1. Sb monomer on Pd(100): DFT-PBEsol (remark: the same calculation in r2SCAN+rVV10 missed its lab check on barriers) minimum activation energy for surface diffusion by hopping 1.237 eV, energy barrier for the exchange mechanism with a surface atom 1.022 eV
2. adsorbed V monomer on graphene: rev-vdW-DF2 (remark: the same calculation in r2SCAN+rVV10 missed its lab check on barriers; a closer site of lower spin may have been missed) minimum activation energy for surface diffusion by hopping 0.227 eV
3. a single Zr adatom on bare AlN(10-10): rev-vdW-DF2 (remark: the same calculation in r2SCAN+rVV10 missed its lab check on barriers) minimum activation energy for surface diffusion by hopping 1.018 eV, Ed (hopping, second easiest direction) 3.131 eV
4. a single S adatom on Rh(110): RPBE (remark: the same calculation in r2SCAN+rVV10 missed its lab check on barriers) minimum activation energy for surface diffusion by hopping 0.356 eV, Ed (hopping, second easiest direction) 0.501 eV
5. C monomer on Nb(110): RPBE (remark: the same calculation in r2SCAN+rVV10 missed its lab check on barriers; the adatom is metastable, as it's lower once it enters or rearranges the surface; it may sink or react before it hops) minimum activation energy for surface diffusion by hopping 1.634 eV
6. Cr monomer on Cu(110): r2SCAN+rVV10 (remark: this method missed its lab check on barriers) minimum activation energy for surface diffusion by hopping 0.166 eV, Ed (hopping, second easiest direction) 1.096 eV, energy barrier for the exchange mechanism with a surface atom 0.320 eV
7. Nb monomer on Re(0001): r2SCAN+rVV10 (remark: this method missed its lab check on barriers) minimum activation energy for surface diffusion by hopping 0.208 eV
8. Mn adatom on single-layer 1T-ZrS2: DFT-PBEsol (remark: the same calculation in r2SCAN+rVV10 missed its lab check on barriers; a closer site of lower spin may have been missed) minimum activation energy for surface diffusion by hopping 0.911 eV
9. single Co adatom on Ru(0001) with Mo in a quarter of its top layer: DFT-PBEsol (remark: not checked against measurements; the added element's arrangement is assumed) minimum activation energy for surface diffusion by hopping 0.386 eV
10. a single Ag adatom on Zr(0001): r2SCAN+rVV10 (remark: this method missed its lab check on barriers; the slab's magnetism may be an artefact) minimum activation energy for surface diffusion by hopping 0.065 eV
11. Ga adatom on single-layer 1T-SnS2: DFT-PBEsol (remark: the same calculation in r2SCAN+rVV10 missed its lab check on barriers) minimum activation energy for surface diffusion by hopping 0.179 eV
12. a single Ge adatom on monolayer h-BN: rev-vdW-DF2 (remark: the same calculation in r2SCAN+rVV10 missed its lab check on barriers) minimum activation energy for surface diffusion by hopping 0.320 eV